HSE06-D3(BJ)//r²SCAN+rVV10 predicts that the ligand transfer F* + TiCl4 → Cl* + TiFCl3, which hands Cl to a top Al atom (originally bonded to 3 O and 3 F) on fluorine-passivated α-Al2O3(0001) with 15.3 fluorine atoms per nm² (1.37 nm^2 surface supercell) (remark: r2SCAN+rVV10 missed its lab check on barriers; a surface atom is also pulled from its site; the product has a lower form) has an overall barrier height with desorption, max(Ej − Ei) for state j after state i of 3.33 eV.

a collision-limit estimate on CCSD(T)//PBE0-D3(BJ) predicts that the gas-phase reaction SeMe(SH) → SeMe + SH (remark: not checked against measurements) has a log10 of the upper limit to the high-pressure-limit rate constant (s⁻¹) at 200 °C of -8.8, a log10 of the upper limit to the high-pressure-limit rate constant (s⁻¹) at 300 °C of -4.3 and a log10 of the upper limit to the high-pressure-limit rate constant (s⁻¹) at 400 °C of -1.2.

HSE06 (partly with r²SCAN force constants) + T-matrix and Boltzmann transport predicts that a substitutional O impurity at the C site in zinc-blende SiC (charge +2, defect conc. 1E20 cm-3, w/o free-carrier scattering) (remark: the same calculation in r2SCAN missed its lab check on dopants that give free carriers; the defect's scattering is probably a little low; may not be converged in the phonon mesh) has a lattice thermal conductivity reduction at 300 K of 44 % and a 300 K thermal resistivity rise due to defects of 1.4 m K/kW.

PBE0-D3(BJ)//ωB97X-D3(BJ) gives the gas-phase dissociation Ta(NtBu)(OH)3 → Ta(NtBu)(OH)2 + OH (remark: not checked against measurements) an energy required to break the bond at T = 0 K of 5.32 eV.

r²SCAN+rVV10 predicts that a 5-layer stack of WS2 in AbA CaC BcB CbC BaB stacking (anion positions in capital letters, lowest atomic plane first) (remark: not checked against measurements) has a vacuum-aligned VBM at Γ (upper-side vacuum) of -5.348 eV, a wavefunction weight on layer 1 from the bottom at the valence band edge Ev of 13 %, a wavefunction weight on layer 2 from the bottom at the valence band edge Ev of 38 %, a wavefunction weight on layer 3 from the bottom at the valence band edge Ev of 31 %, a wavefunction weight on layer 4 from the bottom at the valence band edge Ev of 15 % and a wavefunction weight on layer 5 from the bottom at the valence band edge Ev of 4 %.

harmonic transition-state theory on r²SCAN+rVV10//rev-vdW-DF2 gives CH3NH* dissociation to CH3* + NH* on NiSi2(111)-Si (remark: the same calculation in rev-vdW-DF2 missed its lab check on barriers) a log10(k1/s⁻¹), forward step, T = 200 °C of -16.7, a log10(k1/s⁻¹), forward step, T = 300 °C of -11.6, a log10(k1/s⁻¹), forward step, T = 400 °C of -8.0 and a log10 of the reverse rate coefficient in s⁻¹ per surface site at 300 °C, for unit coverages of the reacting species of -10.0.

PBEsol ΔSCF on r²SCAN geometries predicts that the Al–N complex (Al_Si–N_Si) in diamond cubic Si (charge 0, atom: N with 3 Si at 1.97 Å and 1 Al at 2.12 Å, part of the defect) (remark: such values missed their lab check; one k-point can split like atoms by about 0.3 eV; less sure, as charge may have moved towards the hole) has a N 1s core-level shift with respect to N_Si in the -1 charge state of 1.41 eV.

PBEsol on HSE06 geometries gives F on O's site next to interstitial H in HfZrO4 (Pc) (polar orthorhombic phase, Hf and Zr in alternate (001) planes, charge -1, spin 1/2, on the O site with 1 Hf and 2 Zr at a mean 2.11 Å, about C1 symmetry, nucleus: O with 2 Hf at 2.11 to 2.22 Å and 2 Zr at 2.15 to 2.27 Å, 2.15 Å from the atom with the most spin) (remark: this charge is never the stable one) an isotropic part of the ¹⁷O hyperfine tensor of -0.27 MHz, a ¹⁷O dipolar hyperfine coupling T (A∥ = a_iso + 2T) of -2.94 MHz, a ¹⁷O nuclear quadrupole coupling e²Qq/h of -1.30 MHz and a site spin magnetisation (Voronoi-cell integration) of 0.041 electrons.

PBEsol on rescaled r²SCAN geometries gives an unsupported 0.4-nm-thick nanosheet with (110) faces, made of NiAl (Pm-3m, #221) (2-layer slab at 300 K, current in the [001] direction) (remark: not checked against measurements) a ballistic Landauer conductance per unit width at μ − EF = -0.2 eV of 7.27 G₀/nm, a ballistic Landauer conductance per unit width at μ − EF = -0.1 eV of 7.93 G₀/nm, a ballistic Landauer conductance per unit width at μ − EF = +0.1 eV of 6.41 G₀/nm and a ballistic Landauer conductance per unit width at μ − EF = +0.2 eV of 6.18 G₀/nm.

LC-ωPBE-D3(BJ)/SMD//B3LYP-D4 predicts that the aqueous reaction HF + H13FSi9 (SMILES F[Si]12[SiH2][SiH]3[SiH2][SiH]([SiH2][SiH]1[SiH2]3)[SiH2]2) → H14F2Si9 (SMILES F[Si]1(F)[SiH2][SiH]2[SiH2][SiH]([SiH3])[SiH2][SiH]1[SiH2]2) (undissociated species, c = 1 mol/L, pure H2O as implicit solvent only) (remark: checked against only a few measurements; the continuum hydrates HF too weakly) has a reaction Gibbs energy ΔrG at 25 °C of -91.3 kJ/mol.

r²SCAN+rVV10//rev-vdW-DF2 predicts that the reaction Cu(hfac)* → Cu* + hfac* on Al-terminated θ-CuAl2(001) (hfac: hexafluoroacetylacetonate) (remark: this method puts whole depositions too far uphill; the surface itself rearranges) has a ΔE_rxn (species adsorbed separately) of -0.16 eV.

PBEsol predicts that calcium-doped Hf0.5Zr0.5O2, antipolar orthorhombic phase (Pbca), 3.12% of cation sites doped, 1.56% of oxygen sites vacant as compensation (polar-phase (001) in-plane lattice, ε∥ = -3%, this phase in its lowest-energy epitaxial orientation, single quasirandom Zr16Hf15CaO63 supercell) (remark: not checked against measurements) has a calculated band gap (counting any defect levels) of 3.85 eV.

B2GP-PLYP-D3(BJ)//ωB97X-D3(BJ) predicts that the SiH(AsH3) + H⁺ + 2e⁻ channel in the electron ionization of gas-phase SiH2(AsH3) (remark: not checked against measurements) has a thermodynamic threshold energy at 0 K of 16.71 eV.

HSE06-D3(BJ)//r²SCAN+rVV10 gives the reaction BH3(g) → BH2* + H* (dissociative adsorption) at the two atoms of one dimer (bare Ge and bare Ge) on 2×1-reconstructed Si(001), otherwise H-terminated (periodic surface cell, 2.36 nm²) (remark: not checked against measurements) a reactant adsorption energy (negative if bound) of -1.65 eV and an energy of reaction, from isolated reactants to product of -1.81 eV.

r²SCAN-D4/SMD//B3LYP-D4 gives the aqueous cleavage of the Hf-O bond of Hf(OH)3-OY(OH)2(H2O) (a cluster model of doped or mixed HfO2) by HCl (3 more waters included explicitly, 1 mol dm⁻³ etchant with its components already associated, metal first takes up the new ligand) (remark: this method missed its lab check; the change with temperature is unreliable; the metal has fewer neighbors than in many solids, so may react far more easily than its film; the metal may hold too few waters; ωB97M-V's barriers on metals are below measured ones; forms with a further bridge, which can be much lower, were left out) a log10 of the per-bond transition state theory rate in s⁻¹ at 80 °C with 1 M preformed etchant complex of 2.7.

HSE06 gives an N dangling bond (backed by three Ga) with added H near the interface of SiO2 on GaN(1-100) (0.9 Å into the GaN from interface 2) (remark: one site in one model; shallow levels aren't counted; a lower structure may be missing) a charge state with the lowest formation energy at every Fermi level in the GaN gap of 0.00 e.

scalar-relativistic r²SCAN predicts that an isolated pair of neutral V and Te atoms (lowest electronic state found, the interaction energy over the bare nuclei's repulsion) (remark: not checked against measurements) has a ratio of the interatomic potential to the unscreened nuclear Coulomb repulsion at 0.3 Å of 0.134, a ratio of the interatomic potential to the unscreened nuclear Coulomb repulsion at 0.35 Å of 0.106, a ratio of the interatomic potential to the unscreened nuclear Coulomb repulsion at 0.4 Å of 0.0849, a ratio of the interatomic potential to the unscreened nuclear Coulomb repulsion at 0.45 Å of 0.0694, a ratio of the interatomic potential to the unscreened nuclear Coulomb repulsion at 0.5 Å of 0.0570 and a ratio of the interatomic potential to the unscreened nuclear Coulomb repulsion at 0.6 Å of 0.0374.

r²SCAN+rVV10 gives the band of the skeletal bend at Hf bonded to three N and O (mixed with the motion of the slab's own bonds; Hf-O stretch of O bonded to Ge and Hf; one mode per cell) at the reacting site after the step O-H* + Hf(NEtMe)4 → O-Hf(NEtMe)3* + HNEtMe on Ge(100)-(2×1), with one OH and one H on each dimer, and every OH on the same side of the row (1.3 nm² cell) (remark: the product may have lower forms) a band composition (share of the assigned motion) of 20 %.

r2SCAN predicts that a Ga atom (bonded to 4 O; 3.99 Å from the defect) at interstitial H (charge +1; as a hydroxyl; nearest metals Zn at 2.5 Å, Zn at 2.5 Å, Zn at 2.5 Å, In at 2.6 Å and Zn at 3.1 Å) in a-InGaZnO (In:Ga:Zn = 1:3:6) (remark: not checked against measurements; a learned potential made the glass; without the cell's charged background, about 0.2 eV higher per unit of positive charge; with the core hole its sign may differ) has an initial-state Ga 1s core-level binding energy shift relative to the Ga average in the defect-free film of -0.09 eV and an initial-state Ga 1s core-level shift (CLS) from the same atom's binding energy in the pristine structure of 0.28 eV.

rev-vdW-DF2 gives Al(C2H5) adsorbed on Al/Ir-terminated IrAl(110) (remark: this method missed its lab check) an energy of formation from Al(s), CH4(g) and H2(g) of -0.55 eV.

transition-state theory on HSE06-D3(BJ)//r²SCAN+rVV10 predicts that the reaction [C4H10O3P]H* + Hf(NMe2)4 → [C4H10O3P]Hf(NMe2)3* + HNMe2 (Hf(NMe2)4 = tetrakis(dimethylamido)hafnium) at a full inhibitor layer of butylphosphonic acid (bound by BuPO3H2 + OH* → PC4H10O3* + H2O; 3.4 per nm²), less one molecule per cell, on OH-terminated amorphous TiO2 (4.1 OH nm⁻²) (1.46 nm² surface unit cell, gas-phase pressure of 10 Pa) (remark: not checked against measurements; an upper limit; one patch of a glass that a learned potential made; the reference layer relaxed to a lower form; with estimated vibrations) has a log10 of the net rate per site in s⁻¹ at 150 °C, ignoring competing reactions of 4.1, a log10 of the net rate per site in s⁻¹ at 250 °C, ignoring competing reactions of 4.1 and a log10 of the net rate per site in s⁻¹ at 350 °C, ignoring competing reactions of 4.0.

dielectric-dependent range-separated hybrid r²SCAN gives C-for-P substitution in suspended monolayer black phosphorus (remark: such values missed their lab check) an E(0/1-) - E_VBM of 1.30 eV, an E_CBM - E(0/1-) of 0.85 eV and a vacuum-referenced (0/-1) charge transition level of -4.46 eV.

r²SCAN+rVV10 predicts that HF-adsorbed β-Si3N4(0001) (1.3 HF per nm², starting termination 6.0 F and 6.0 NH per nm²) (1.50 nm^2 surface supercell) (remark: a rebuilt layer, which a real surface needn't reach; from a provisional projection) has a mean pre-modification ICOHP of the unbroken back bonds to Si for a lifted surface N atom that binds 1 added H of -8.78 eV and a mean ICOHP per surviving N–Si back bond on the modified surface (lifted surface N bonded to 1 of the added H atoms) of -9.43 eV.

r²SCAN+rVV10//rev-vdW-DF2 gives a (11-21)-oriented TaSi2 surface (P6422, #181) (outer planes as cut: TaSi2/Si/TaSi/Si at depths of 0.0/0.3/0.4/1.8 Å) (remark: not checked against measurements) a surface energy γ of 3.01 J/m².